Crystal	Symmetry	System	Functional	Remark	Result
AlH(CH3) adsorbed on Al-terminated γ-TiAl(110) precovered with 3.7 CH3CH(CH3)O per nm²	-	1.37 nm² cell	rev-vdW-DF2	this method missed its lab check on clean surfaces; the layer rearranges into a higher form than its reference, and a lower one may exist; the search may have missed a lower arrangement of the layer	formation energy (against Al(s) and CH4(g)) -0.78 eV; change in adsorption energy from the clean surface (positive if weaker) -0.48 eV
Si3H8* scission to SiH3SiHSiH3* + H* over Ni-terminated δ-phase Ni2Si (100) (lattice axes b < a < c) carrying 2.9 preadsorbed CH2CHCH2 per nm²	-	slab cell with a surface area of 1.05 nm²	harmonic transition-state theory on RPBE//rev-vdW-DF2	the layer rearranges into a higher form than its reference, and a lower one may exist; an adsorbate has partly split; an adsorbed state may be short-lived	log10 of the backward rate constant in s⁻¹ (300 °C, per site at unit coverages) 9.9
niobium trialuminide	I4/mmm	Ta_Al, most stable of the symmetry-inequivalent sites	r²SCAN	-	Bader charge of Ta -0.18 e; magnetic moment of Ta 0 μB; relaxation volume 5.2 Å³; shortest Ta-Nb distance 2.78 Å; shortest Ta-Al distance 2.88 Å
transition state of the gas-phase addition MoO2Cl2 + SiCl(CH3)3 → MoO(Si(CH3)3(O))Cl3	-	reaction path with 2S+1 = 1	ωB97X-D3(BJ)	-	Si-Cl distance (breaking bond) 2.47 Å; Si-Cl Mayer bond order (breaking bond) 0.48; Mo-Cl distance (forming bond) 2.49 Å; Mo-Cl Mayer bond order (forming bond) 0.65; Si-O distance (forming bond) 1.99 Å; Si-O Mayer bond order (forming bond) 0.48
rhombohedral YOF	R-3m	Fe on Y's site	HSE06	this method missed its lab check on levels	zero phonon line (hole capture at charge -1) 3.65 eV; relaxation energy (hole capture at charge -1) 1.40 eV; mean phonon energy (hole capture at charge -1) 61 meV; lower bound on the Huang Rhys factor (hole capture at charge -1) 23.0; classical barrier to nonradiative capture (hole capture at charge -1) 0.91 eV; emission peak if radiative (hole capture at charge -1) 2.25 eV
bare Co(0001)	-	P atom (bonded to 3 H, and to 2 Co of the surface) of intact adsorbed PH3, coverage 1.19 per nm²	r²SCAN ΔSCF on r²SCAN+rVV10 geometries	not checked against measurements; at best metastable, as a reacted form is lower	core-level P 2p3/2 binding-energy shift (relative to P bonded to 3 H in gaseous PH3, after adding the adsorbate-free surface's work function) -1.69 eV; initial-state part of the P 2p3/2 shift (relative to P bonded to 3 H in gaseous PH3, after adding the adsorbate-free surface's work function) 2.09 eV; final-state (screening) part of the P 2p3/2 shift (relative to P bonded to 3 H in gaseous PH3, after adding the adsorbate-free surface's work function) -3.78 eV
reaction Mo(N(CH3)2)4* → Mo(N(CH3)2)3* + N(CH3)2* on Si-terminated tetragonal MoSi2(112)	-	-	r²SCAN+rVV10//rev-vdW-DF2	the same calculation in rev-vdW-DF2 missed its lab check; the barrier may be far too high, as the path may not begin at the reactant's lowest pose; no saddle, as the path falls straight to the products; further bonds break past the saddle	energy of the proposed path's top above the adsorbed reactant 0.28 eV; energy of the proposed path's top relative to the gas-phase reactant -3.14 eV
amorphous GaZnO_x (Ga/Zn = 1/1)	-	Ga atom (bonded to 5 O; 2.98 Å from the defect) at interstitial H (charge -1; as a hydroxyl; nearest metals Zn at 2.5 Å, Zn at 2.6 Å, Zn at 3.0 Å, Ga at 3.0 Å and Zn at 3.2 Å)	r²SCAN	such values missed their lab check; a learned potential made the glass; metals trap two of the electrons	quadrupole coupling C_Q of ⁷¹Ga 21.4 MHz; field-gradient asymmetry η 0.20
amorphous InGaZnO4	-	In atom (bonded to 5 O; 3.83 Å from the defect) at an O vacancy holding two H (charge 0; as one H on metal and a hydroxyl; the missing O was bonded to 3 In; nearest metals In at 2.0 Å, In at 2.2 Å, In at 2.3 Å, Zn at 3.0 Å and In at 3.2 Å)	HSE06 on r²SCAN geometries	such values missed their lab check, which had only other elements; a learned potential made the glass; includes a lasting rearrangement of the glass	quadrupole coupling C_Q of ¹¹⁵In 357 MHz
monoclinic HfO2	P21/c	C on O's site next to Zr on Hf's site, charge +3, spin 1/2, on the O site with 3 Hf at a mean 2.08 Å, about C1 symmetry, nucleus: Zr with 6 O at 2.01 to 2.22 Å and 1 C at 2.63 Å, part of the defect, 2.63 Å from the atom with the most spin	PBEsol on HSE06 geometries	the isotropic part is numerically unsure by about 3 MHz; the isotropic part lacks core polarization	isotropic ⁹¹Zr hyperfine coupling a 3.26 MHz
an adlayer of CH3O on Al-terminated NiAl(100)	-	1.0 nm² cell	rev-vdW-DF2	the surface itself rearranges; at best metastable in rev-vdW-DF2; may be far too high, as forms that rebuild the surface were set aside	work function (13.1 per nm²) 2.49 eV; mean Bader charge per adsorbate (13.1 per nm²) -0.90 e
pristine Al(111)	-	surface Al atom (bonded to 7 Al, and to O of the adsorbate; 0.2 Å above the adsorbate-free surface's top heavy atom) beside intact adsorbed HCOOH, coverage 0.91 × 10¹⁴ cm⁻²	r²SCAN on r²SCAN+rVV10 geometries	-	Bader charge of Al (ground state) 0.78 e; Bader charge of Al (with the core hole, counting its charge) -0.49 e
(101)-oriented α-cristobalite SiO2 with a single-silanol surface concentration of 4.9 × 10¹⁴ cm⁻²	-	Si atom (in C5H14OSbSeSi; bonded to 3 C and Se) of the adsorbed product of the step O-Sb(OEt)2* + Se(SiMe3)2 → O-Sb(OEt)(Se(SiMe3))* + SiMe3(OEt) (earlier: Sb(OEt)3 binds at O-H and loses OEt as EtOH), coverage 0.61 × 10¹⁴ cm⁻²	r²SCAN ΔSCF on r²SCAN+rVV10 geometries	not checked against measurements; the product may have lower forms	initial-state part of the Si 2p3/2 shift (relative to Si bonded to 3 C and Se in gaseous Se(SiMe3)2) 0.55 eV
diamond (carbon)	-	Pt_C, charge -2, spin 1, about C3v symmetry, nucleus: Pt with 7 C at 1.89 to 2.52 Å, part of the defect and with the most spin	PBEsol on HSE06 geometries	the ground state is unsure	net spin on the atom (in its Voronoi cell) 0.536 electrons
the reaction CH3CH2OH* → CH2CH2OH* + H* on Ru(0001) precovered with 1.3 hfac per nm²	-	1.59 nm² cell, hfac: hexafluoroacetylacetonate	harmonic transition-state theory on rev-vdW-DF2	this method missed its lab check on clean surfaces' barriers	log10 of the forward rate constant in s⁻¹ (200 °C) 5.4; log10 of the forward rate constant in s⁻¹ (300 °C) 6.6; log10 of the forward rate constant in s⁻¹ (400 °C) 7.5; log10 of the backward rate constant in s⁻¹ (300 °C, per site at unit coverages) 5.4
gaseous SnMe2(NMe2)	-	name: (dimethylamido)dimethyltin	binary-encounter-Bethe (BEB) theory on G0W0 levels//ωB97X-D3(BJ)	not checked against measurements	total electron-impact ionization cross section at 8 eV 0.165 Å²; total electron-impact ionization cross section at 10 eV 0.814 Å²; total electron-impact ionization cross section at 12 eV 1.87 Å²; total electron-impact ionization cross section at 15 eV 3.97 Å²; total electron-impact ionization cross section at 20 eV 8.65 Å²; total electron-impact ionization cross section at 30 eV 14.9 Å²
a shorted capacitor of polar (Pca21) Hf0.5Zr0.5O2 (111) between Pt(111) electrodes	-	6 cation planes thick, ordered alloy, fcc Pt strained to fit the film, abrupt single-domain model, polarization counted from cubic fluorite, with 1/2 N added for each outermost cation at its top interface, polarized toward the top interface	HSE06 band edges on the r²SCAN+rVV10 line-up	this method missed its lab check; an electrode reconstructed	electron barrier (interface that the polarization points away from) 2.82 eV; electron barrier (interface that the polarization points toward) 2.52 eV; hole barrier (interface that the polarization points away from) 2.96 eV; hole barrier (interface that the polarization points toward) 3.26 eV
formation of solid molybdenum from MoCl5(g) and 5/4 SiH4(g) with release of 5/4 SiCl4(g) and 5/2 H2(g)	-	-	CCSD(T) with measured sublimation enthalpies	-	reaction enthalpy at 298 K -4.94 eV
amorphous Al2O3 bearing 7.2 OH groups per square nanometer	-	surface O atom (bonded to 2 Al, and to In of the adsorbate; 2.2 Å below the adsorbate-free surface's top heavy atom) beside the adsorbed product of the step O-H* + InMe3 → O-InMe2* + CH4, coverage 0.90 × 10¹⁴ cm⁻²	r²SCAN on r²SCAN+rVV10 geometries	one small patch, and a learned potential made the glass; the surface is metastable, as it has a lower form; the product may have lower forms	Bader charge of O (ground state) -1.58 e; Bader charge of O (with the core hole, counting its charge) -0.92 e
a-Al2O3 on monolayer MoS2	-	Mo atom (bonded to 5 S at 2.36 to 2.38 Å; 2.4 Å from the defect's centre; 3.0 Å into the monolayer MoS2 from the other interface) at an S vacancy (charge 0; 1.6 Å into the monolayer MoS2 from the interface) in a stack	r²SCAN ΔSCF on HSE06+D3(BJ) geometries	atoms' shifts narrowly missed their lab check; one small model of the interface	core-level Mo 3d binding-energy shift (relative to the same atom without the defect) -0.11 eV
HF-dosed-and-adsorbed Ge(100)(2×1)-H (one H atop each dimer atom, 1.6 HF taken up per nm²)	-	1.28 nm² slab cell	r²SCAN+rVV10	a rebuilt layer, which a real surface needn't reach	mean Bader charge before the modification (surface Ge bonded to 1 H of the added atoms) 0.31 e; mean Bader charge after the modification (surface Ge bonded to 1 H of the added atoms) 0.63 e; mean length of the intact back bonds to Ge before the modification (surface Ge bonded to 1 H of the added atoms) 2.447 Å; mean length of the intact back bonds to Ge after the modification (surface Ge bonded to 1 H of the added atoms) 2.435 Å
gaseous ZrMeCl	-	name: chloro(methyl)zirconium	binary-encounter-Bethe (BEB) theory on G0W0 levels//ωB97X-D3(BJ)	not checked against measurements; a ground state's spin is unsure	electron-impact ionization rate coefficient (Maxwellian electrons, kT = 2 eV) 1.2e-15 m³/s; electron-impact ionization rate coefficient (Maxwellian electrons, kT = 3 eV) 6.4e-15 m³/s; electron-impact ionization rate coefficient (Maxwellian electrons, kT = 5 eV) 2.9e-14 m³/s; electron-impact ionization rate coefficient (Maxwellian electrons, kT = 10 eV) 1.2e-13 m³/s
single Mn adatom at an A step (with a square microfacet) of Rh(111)	-	-	transition-state theory on RPBE with PBEsol's prefactor	the same calculation in r2SCAN+rVV10 missed its lab check on barriers	rate per path of descending the step by a hop (25 °C) 210000 s⁻¹; rate per path of descending the step by a hop (100 °C) 5.2e+06 s⁻¹; rate per path of descending the step by a hop (250 °C) 2e+08 s⁻¹; rate per path of descending the step by a hop (400 °C) 1.6e+09 s⁻¹
P42/nmc tetragonal Hf0.5Zr0.5O2:N (3.12% of anion sites) with charge-compensating V_O (1.56% of O sites)	-	epitaxially strained to the (001) plane of the polar phase at -2% biaxial strain, in its own lowest-energy orientation, single Hf16Zr16O61N2 SQS	r²SCAN+rVV10	this method missed its lab check; the tetragonal cell is distorted, and is tetragonal only on average	mean static permittivity (at fixed strain) 38.0; static permittivity normal to the film (at fixed strain, with its fourfold axis in the film's plane) 55.1; lowest principal static permittivity (at fixed strain) 19.5; middle principal static permittivity (at fixed strain) 38.9; highest principal static permittivity (at fixed strain) 55.7